Within DFT (PBEsol), Mn2Ru4Al3In3 [I4/mmm] is found to have a S-wave velocity of the polycrystalline material of 2.698 km/s and an elastic-constant Debye temperature TD of 366.0 K.
Within PET-MAD-S 1.6 (machine-learned potential), As1 Cs3 Ga3 H3 Sb2 [R3, #146] is found to have a S-wave velocity of the polycrystalline material of 1.886 km/s and an elastic-constant Debye temperature TD of 208.4 K.
Within MACE-MPA-0 (machine-learned potential), Zr3CuAu2Ga3Sn3 [P-1] is found to have a S-wave velocity of the polycrystalline material of 2.045 km/s and an elastic-constant Debye temperature TD of 254.9 K.
Within DFT (PBEsol), Mn1 Ru2 Sc2 Sn1 [P-3m1, #164] is found to have a S-wave velocity of the polycrystalline material of 2.991 km/s and an elastic-constant Debye temperature TD of 393.6 K.
Within DFT (PBEsol), ordered Si0.5Ge1.5N2O [P1, #1] is found to have a S-wave velocity of the polycrystalline material of 4.017 km/s and an elastic-constant Debye temperature TD of 556.4 K.
Within DFT (PBEsol), ordered RuAl1.75In1.25 [Cm, #8] is found to have a S-wave velocity of the polycrystalline material of 3.124 km/s and an elastic-constant Debye temperature TD of 388.1 K.
Within DFT (LDA), Cu1 V3 [Cmmm, #65] is found to have a S-wave velocity of the polycrystalline material of 2.851 km/s and an elastic-constant Debye temperature TD of 415.7 K.
Os1 Ru3 Se8 [R-3, #148] was studied in DFT (PBEsol), where its S-wave velocity of the polycrystalline material equals 3.428 km/s and its elastic-constant Debye temperature TD equals 437.1 K.
Within PET-MAD-S 1.6 (machine-learned potential), K3Lu3Se4S2 [C2/m] is found to have a S-wave velocity of the polycrystalline material of 2.232 km/s and an elastic-constant Debye temperature TD of 245.4 K.
Within DFT (PBEsol), Ca1 Li1 Lu1 S3 [C2/m, #12] is found to have a S-wave velocity of the polycrystalline material of 2.986 km/s and an elastic-constant Debye temperature TD of 364.5 K.
Within DFT (r2SCAN), Br1 Cs1 [R3m, #160] is found to have a S-wave velocity of the polycrystalline material of 1.162 km/s and an elastic-constant Debye temperature TD of 106.1 K. In the lab, Br1 Cs1 (CsCl type, Pm-3m) shows a transverse speed of sound of 1.408 km/s (single crystal, 298 K, Hill average of single-crystal constants, ultrasonic pulse). In the lab, Br1 Cs1 (Pm-3m) shows a Debye temperature of 148 K.
Be1 S1 Se5 Zn5 [Pm, #6] was studied in DFT (PBEsol), where its S-wave velocity of the polycrystalline material equals 2.518 km/s and its elastic-constant Debye temperature TD equals 304.0 K.
Within DFT (PBEsol), Ta1 V1 Zr2 [R-3m, #166] (remark: not the ground state) is found to have a S-wave velocity of the polycrystalline material of 1.633 km/s and an elastic-constant Debye temperature TD of 207.5 K.
Within DFT (PBEsol), Rb2 Sn1 Te4 Zn2 [C2/m, #12] is found to have a S-wave velocity of the polycrystalline material of 1.601 km/s and an elastic-constant Debye temperature TD of 165.1 K.
VMoIrAu [Pmmm] was studied in hybrid DFT (HSE06), where its S-wave velocity of the polycrystalline material equals 3.150 km/s and its elastic-constant Debye temperature TD equals 427.1 K.